First-principles data

Calculations on cubic indium(III) arsenide [F$\bar{4}$3m, cubic] (under uniaxial tension along [221], all other stress components relaxed) with RPBE yield a true tensile stress at 1% strain of 0.71 GPa, a true tensile stress at 2.5% strain of 1.71 GPa, a true tensile stress at 5% strain of 3.26 GPa, a true tensile stress at 7.5% strain of 4.60 GPa, a true tensile stress at 10% strain of 5.73 GPa and a true tensile stress at 12.5% strain of 6.60 GPa. With RPBE, we obtain for cubic ruthenium monosilicide [Pm$\bar{3}$m, cubic] (strained along the (100) plane normal, no lateral cell relaxation) a true tensile stress at 1.2% strain of 5.50 GPa, a true tensile stress at 3% strain of 12.9 GPa, a true tensile stress at 6% strain of 23.1 GPa and a true tensile stress at 9% strain of 30.2 GPa.